Calculated properties

At the r²SCAN+SOC level, AlZn (space group Cm) shows a calculated band gap of 0.00 eV.